{"formula": "substrate-free HfO₂ film 6 cation layers thick, cut parallel to the (001) plane of the tetragonal P42/nmc crystal", "case": "planes indexed in a 3.6 × 3.6 × 5.2 Å lattice, strained by +1.5% along both in-plane axes, bare surfaces", "xc": "r2SCAN+rVV10", "remark": "not checked against measurements", "in-plane stress along the cell's 5.12 Å edge (of the equally strained bulk crystal, positive if tensile) [GPa]": 9.16, "in-plane stress perpendicular to the cell's 5.12 Å edge (of the equally strained bulk crystal, positive if tensile) [GPa]": 9.16, "in-plane shear stress magnitude along the cell's 5.12 Å edge (of the equally strained bulk crystal) [GPa]": 0.03}
{"formula": "a-Al₂O₃ with a surface OH coverage of 7.2 per nm²", "case": "reaction O-H* + MoCl5 → O-MoCl4* + HCl at a full inhibitor layer of hexafluoroacetylacetone (enol) (bound by Hhfac + OH* → C5HO2F6* + H2O; 2.7 per nm²), in-plane cell area 1.11 nm²", "xc": "optB88-vdW//r2SCAN+rVV10", "remark": "not checked against measurements; one patch of a glass that a learned potential made; the slab has a lower form", "transition-state energy (relative to the separated reactants) [eV]": 1.82, "activation barrier (from the adsorbed state) [eV]": 2.47, "shift of the transition-state energy by the inhibitor (inhibited less uninhibited surface, each at its best site) [eV]": 3.05, "reaction energy (from the separated reactants to the adsorbed products) [eV]": 1.37, "reaction energy (from the separated reactants to the separated products) [eV]": 0.99}
{"formula": "Ir3 adsorbed on CH₃-terminated α-cristobalite SiO₂(101) (4.9 Si-CH₃/nm²)", "xc": "r2SCAN+rVV10", "remark": "this method missed its lab check; reactions weren't searched for, so a lower one may exist", "energy of a form that breaks surface bonds, relative to the lowest intact form [eV]": -2.09}
{"formula": "a-TiO₂ with a surface OH coverage of 4.1 per nm²", "case": "reaction O-H* + Ru(dmbd)(CO)3 → O-Ru(CO)3(dmbd·H)* (Ru(dmbd)(CO)3 = tricarbonyl(2,3-dimethylbutadiene)ruthenium), in-plane cell area 1.46 nm²", "xc": "r2SCAN+rVV10", "remark": "this method missed its lab check on barriers; a lower path may exist; one patch of a glass that a learned potential made", "activation barrier (from the adsorbed state) [eV]": 0.87, "transition-state energy (relative to the separated reactants) [eV]": -0.14}
{"formula": "Ti(CH₃)₂Cl₂* → Ti(CH₃)Cl₂* + CH₃* on Al-terminated Al₃Ti(110)", "xc": "harmonic transition-state theory on rev-vdW-DF2", "remark": "this method missed its lab check on barriers; the saddle has no imaginary mode on a rigid slab", "log10 of the forward rate constant in s⁻¹ (200 °C)": 8.1, "log10 of the forward rate constant in s⁻¹ (300 °C)": 9.2, "log10 of the forward rate constant in s⁻¹ (400 °C)": 9.9, "log10 of the backward rate constant in s⁻¹ (300 °C, per site at unit coverages)": 10.2}
{"formula": "HfCp2Me2 adsorbed on β-Si3N4(0001) with 6.0 F and 6.0 NH per nm²", "case": "coverage 0.67 per nm², reacted: split into HfC11H13F (with F from the surface, unbound) and CH3 (on Si), 1 Hf-C bond opened", "xc": "rev-vdW-DF2//r2SCAN+rVV10", "remark": "not checked against measurements; other products may be lower", "reactive adsorption energy from the gas (negative if exothermic) [eV]": -1.41}
{"formula": "NCCN on Mo(110)", "xc": "rev-vdW-DF2", "shortest bond from adsorbate N to surface Mo [Å]": 2.10, "shortest bond from adsorbate C to surface Mo [Å]": 2.21, "N-C bond length within the adsorbate [Å]": 1.35, "C-C bond length within the adsorbate [Å]": 1.46}
{"formula": "gas-phase dissociation Mo(NtBu)2 → Mo(NtBu) + NtBu", "xc": "r2SCAN-D4//ωB97X-D3(BJ)", "remark": "not checked against measurements; a ground state's spin is unsure", "bond dissociation energy at 0 K [eV]": 5.05}
{"formula": "amorphous 1:1:2 indium-gallium-zinc oxide", "case": "In atom (bonded to 5 O; to 6 O without the defect; 3.61 Å from the defect) at interstitial H (charge -1; as a hydroxyl; nearest metals Ga at 2.5 Å, In at 2.7 Å, Ga at 2.8 Å, In at 3.0 Å and Zn at 3.1 Å)", "xc": "HSE06 on r2SCAN geometries", "remark": "such values missed their lab check, which had only other elements; a learned potential made the glass; the structure isn't a minimum in HSE06; metals trap two of the electrons, and in HSE06 such forms are almost never as stable as charge +1; includes a lasting rearrangement of the glass", "quadrupole coupling C_Q of ¹¹⁵In [MHz]": 280}
{"formula": "amorphous InGaZnO₄", "case": "O atom (bonded to 1 In and 2 Ga; to 2 In and 2 Ga without the defect; 1.95 Å from the defect) at an O vacancy (charge +2; the missing O was bonded to 1 In, 1 Ga and 1 Zn; nearest metals In at 2.1 Å, Ga at 2.3 Å, Zn at 2.4 Å, In at 3.0 Å and In at 3.4 Å)", "xc": "DFT-r2SCAN", "remark": "not checked against measurements; a learned potential made the glass; without the cell's charged background, about 0.2 eV higher per unit of positive charge; with the core hole its sign may differ", "initial-state O 1s binding-energy shift (relative to its element's mean in the defect-free film) [eV]": 0.73, "initial-state O 1s binding-energy shift (relative to the same atom without the defect) [eV]": 0.58}
{"formula": "amorphous indium-zinc oxide (1:3 In:Zn)", "case": "Zn atom (neighbours O at 1.91, 1.94 and 1.96 Å; nearest metal Zn at 2.97 Å; 2.37 Å from the defect) at an O vacancy (charge +1; the missing O was bonded to 4 Zn; nearest metals Zn at 1.9 Å, Zn at 2.1 Å, Zn at 2.3 Å, Zn at 2.4 Å and Zn at 3.4 Å)", "xc": "DFT-r2SCAN", "remark": "not checked against measurements; a learned potential made the glass; the structure isn't a minimum in HSE06; it may ionize in a larger cell; the isotropic part lacks core polarization; this form is never the stable one in HSE06", "isotropic ⁶⁷Zn hyperfine coupling [MHz]": 19.7, "principal ⁶⁷Zn hyperfine value (smallest in size) [MHz]": 17.2, "principal ⁶⁷Zn hyperfine value (middle in size) [MHz]": 17.9, "principal ⁶⁷Zn hyperfine value (largest in size) [MHz]": 24.1}
{"formula": "gaseous GeF4(SMe2)", "case": "name: (dimethyl sulfide)tetrafluorogermanium", "xc": "ωB97X-D3(BJ)", "zero-point energy [eV]": 2.406}
{"formula": "clean Ru(0001) surface", "case": "reaction Hf(NMe2)4 → Hf(NMe2)3* + NMe2* (Hf(NMe2)4 = tetrakis(dimethylamido)hafnium) at a full inhibitor layer of CF3COOH (bound by CF3COOH → C2O2F3* + ½ H2; 6.3 per nm²), less one molecule per cell,, in-plane cell area 1.57 nm²", "xc": "optB88-vdW//r2SCAN+rVV10", "remark": "not checked against measurements; the adsorbed precursor is ionized, so this holds only at about one per cell; the inhibitors move aside, over an unknown barrier", "activation barrier (from the adsorbed state) [eV]": 2.12}
{"formula": "gas-phase dissociation iPr-amd⁺ (rearranged) → CH3CNCH(CH3)2⁺ + NiPr", "case": "parent molecule: the neutral radical of the N,N'-diisopropylacetamidinato ligand", "xc": "ωB97M-V//ωB97X-D3(BJ)", "remark": "not checked against measurements", "dissociation energy at 0 K [eV]": 3.35}
{"formula": "aqueous [Fe(C2O4)2(H2O)2]⁻", "case": "octahedral, sextet, ligand bound by 4 carboxyl O; ligand, in any protonation state: oxalate", "xc": "ωB97M-V/SMD//B3LYP-D4 with no outer waters", "HOMO energy [eV]": -10.034, "LUMO energy (may be a diffuse state) [eV]": -1.219, "continuum solvation energy [kJ/mol]": -384.9, "dipole moment (about the center of mass) [D]": 19.60}
{"formula": "the reactant complex of the gas-phase ligand exchange TaI5 + AlH(CH3)2 → TaHI4 + Al(CH3)2I", "case": "singlet", "xc": "r2SCAN-D4//ωB97X-D3(BJ)", "remark": "not checked against measurements", "enthalpy at 298 K relative to the separated reactants [kJ/mol]": -28.9}
{"formula": "gas-phase ion-pair formation e⁻ + SiCl3(NHtBu) → SiCl2(NHtBu)⁺ + Cl⁻ + e⁻", "xc": "ωB97M-V//ωB97X-D3(BJ)", "remark": "not checked against measurements", "thermochemical threshold energy at 0 K [eV]": 7.79}
{"formula": "clean Cu(111) surface", "case": "reaction Ru(dmbd)(CO)3 → Ru(dmbd)(CO)2* + CO* (Ru(dmbd)(CO)3 = tricarbonyl(2,3-dimethylbutadiene)ruthenium) at a full inhibitor layer of 3-hexyne (bound by hexyne → C6H9* + ½ H2; 2.7 per nm²), less one molecule per cell,, in-plane cell area 1.48 nm²", "xc": "r2SCAN+rVV10", "remark": "the inhibitors move aside, over an unknown barrier", "Bader charge of the reacting Ru atom at the transition state [e]": 0.69, "Bader charge of the reacting C atom at the transition state [e]": 0.64}
{"formula": "aqueous cleavage of the Si-O bond of SiF3-OSi(CH3)3 (a cluster model of a silylated oxide or low-k film) by water", "case": "3 additional explicit water molecules, pure water, associative mechanism", "xc": "LC-ωPBE-D3(BJ)/SMD//B3LYP-D4", "remark": "this method missed its lab check", "Gibbs energy of the reactant complex relative to the separated reactants (25 °C) [kJ/mol]": 26.0, "Gibbs energy of the first transition state relative to the separated reactants (2 Si-O bonds form, 25 °C) [kJ/mol]": 69.9, "Gibbs energy of the first intermediate relative to the separated reactants (adduct, 25 °C) [kJ/mol]": 27.9, "Gibbs energy of the second transition state relative to the separated reactants (Si-O breaks and H transfer, 25 °C) [kJ/mol]": 44.1, "Gibbs energy of the second intermediate relative to the separated reactants (adduct, 25 °C) [kJ/mol]": 25.1, "Gibbs energy of the third transition state relative to the separated reactants (H transfer, 25 °C) [kJ/mol]": 26.6}
{"formula": "HfCl₄ precursor or reactant on an unpassivated monoclinic ZrO₂(001) surface", "case": "0.93 intact molecules per nm²", "xc": "RPBE-D3//r2SCAN+rVV10", "remark": "not checked against measurements; partly dissociated, with a bond stretched by over 18%; the surface is metastable, as it has a lower form; a bond of the surface opens", "adsorption energy (negative if bound) [eV]": -2.93}
{"formula": "amorphous AlOF", "case": "ligand transfer F* + AlCl(CH3)2 → Cl* + AlF(CH3)2, which hands Cl to a top Al atom (originally bonded to 4 F and 2 O), 1.39 nm² cell", "xc": "HSE06-D3(BJ)//r2SCAN+rVV10", "remark": "r2SCAN+rVV10 missed its lab check on barriers; a higher saddle may lie on the way; a lower path may exist; one site of one small amorphous model; the barrier may be largely the molecule's release from another site; the starting site has a lower form", "activation barrier (from the adsorbed state) [eV]": 1.74, "transition-state energy (relative to the separated reactants) [eV]": 0.03, "reverse barrier (from the adsorbed products) [eV]": 2.02, "overall barrier (largest rise from any state to a later one, desorption included) [eV]": 2.17}
{"formula": "intermediate formed when CuCl undergoes gas-phase ligand exchange with BH₃ to yield CuH and BH₂Cl", "case": "singlet spin state, old bonds retained alongside the new", "xc": "PW6B95-D3(BJ)//ωB97X-D3(BJ)", "remark": "not checked against measurements", "enthalpy at 298 K relative to the separated reactants [kJ/mol]": -103.8}
{"formula": "bixbyite In₂O₃", "sg": "Ia3̄, no. 206", "case": "interstitial hydrogen atom (Hᵢ), charge +1, atom: O with 1 H at 0.99 Å, 4 In at 2.24 to 2.68 Å and 1 O at 2.60 Å, 1.0 Å from the defect", "xc": "DFT-r2SCAN", "Bader charge of O (ground state) [e]": -1.35, "change in the Bader charge of O (from the perfect crystal) [e]": -0.06}
{"formula": "non-polar orthorhombic (Pbcn) HfO2 with Lu on 6.25% of the cation sites and compensating vacancies on 1.56% of the O sites", "case": "stress-free, one quasi-random Hf30Lu2O63 cell", "xc": "DFT-r2SCAN", "remark": "not checked against measurements", "calculated band gap (counting any defect levels) [eV]": 4.00}